Calculated properties

YLuO3 [R3c], (11-20) surface, 8.5 Å film by r²SCAN -> CBM depth below vacuum 2.06 eV
vanadium oxide VO2 [P-1], (100)-oriented surface, 4.6-Å-thick slab by HSEsol (remark: doubtful: this k-mesh is coarse for a metal) -> CBM depth below vacuum 3.86 eV
(100) Cs2PbCl2At2 surface [I4/mmm], 11.3-Å-thick slab by r²SCAN -> CBM depth below vacuum 2.53 eV
(100) CsK2AsO4 surface [I-42m], 9.6-Å-thick slab by GGA-PBEsol -> CBM depth below vacuum 2.26 eV
rubidium niobium sulfide RbNbS3 [Cmc21], (010)-oriented surface, 18.2-Å-thick slab by TASK -> CBM depth below vacuum 4.49 eV
(010) In4AlAs3Sb2 surface [Cm], 6.5-Å-thick slab by r2SCAN+D4 -> CBM depth below vacuum 4.43 eV
Cs2RuCl6 [Fm-3m], (110) surface, 3.6 Å film by HSE -> CBM depth below vacuum 4.90 eV
zirconium iodide ZrI2, neutral V_I (site 2 of 2) in a sheet, 36 atoms/cell by GGA-PBEsol -> CBM depth below vacuum 3.71 eV
CaCuBi [F-43m], (110) surface, 7.0 Å film by SOGGA -> CBM depth below vacuum 3.48 eV
MoO2Cl2 [Cc], atomically thin sheet, layer count 2 by r2SCAN+rVV10 -> CBM depth below vacuum 5.92 eV
thallium mercury tin telluride Tl2HgSnTe4 [I-42m], (100)-oriented surface, 12.6-Å-thick slab by r²SCAN -> CBM depth below vacuum 4.55 eV
Sn5Ge3O8 [Pmm2], sheet, 2 layers by r2SCAN+rVV10 (remark: doubtful) -> CBM depth below vacuum 3.95 eV
cadmium arsenide CdAs2 [Pna21], (110)-oriented surface, 9.9-Å-thick slab by HISS -> CBM depth below vacuum 3.32 eV
potassium iridium sulfide KIrS2 [R3m], (11-20)-oriented surface, 9.2-Å-thick slab by HISS+SOC -> CBM depth below vacuum 2.44 eV
(100) tetragonal double perovskite Cs2AgAuCl6 surface, 7.2-Å-thick slab by r²SCAN -> CBM depth below vacuum 5.10 eV
HgPbO3 [R-3], (11-20) surface, 5.8 Å film by SCAN -> CBM depth below vacuum 6.21 eV
(10-10) B8 BaO surface, 16.2-Å-thick slab by mBEEF -> CBM depth below vacuum 0.85 eV; vs experimental value: BaO (Fm-3m): electron affinity = 1.3 eV
GeO [Imm2], atomically thin sheet, 1L by r2SCAN+rVV10 -> CBM depth below vacuum 2.92 eV
BiSbSe2Te [P21/m], atomically thin sheet, layer count 2 by TM -> CBM depth below vacuum 4.63 eV
(110) Zn2SeTe surface [I-42d], 10.4-Å-thick slab by SOGGA -> CBM depth below vacuum 3.72 eV
(010) Bi4S5Se surface [C2/m], 4.0-Å-thick slab by PBEsol+D3 -> CBM depth below vacuum 4.08 eV
CaTi2WO8 [C2/m], (110) surface, 14.1 Å film by GGA-PBEsol -> CBM depth below vacuum 5.30 eV
CrPS4 [C2/m], atomically thin sheet, layer count 2 by HSE -> CBM depth below vacuum 4.44 eV
rubidium lithium rhodium hydride Rb2LiRhH6 [P-3m1], (11-20)-oriented surface, 5.9-Å-thick slab by r²SCAN -> CBM depth below vacuum 0.96 eV
MgCd3STe3 [R3m], (11-20) surface, 11.2 Å film by HISS -> CBM depth below vacuum 3.67 eV
SrMoO4 [P21/c], (001) surface, 10.5 Å film by HISS -> CBM depth below vacuum 2.66 eV
(11-20) Rb4SSe surface [R-3m], 8.3-Å-thick slab by HSE -> CBM depth below vacuum 1.59 eV
calcium zinc oxide Ca2ZnO3 [Cmc21], (100)-oriented surface, 11.2-Å-thick slab by HSE -> CBM depth below vacuum 1.02 eV
Fr4RbBr5 [Immm], (100) surface, 10.2 Å film by SCAN+rVV10 -> CBM depth below vacuum 1.48 eV
platinum telluride PtTe [P42/mmc], (101)-oriented surface, 10.2-Å-thick slab by r2SCAN+SOC -> CBM depth below vacuum 4.97 eV
MgS2C2O6F6 [R-3], atomically thin sheet, layer count 2 by HSE06+D3 -> CBM depth below vacuum 0.58 eV
rubidium palladium hydride Rb2PdH4 [P42/mnm], (100)-oriented surface, 14.5-Å-thick slab by AM05 -> CBM depth below vacuum 1.07 eV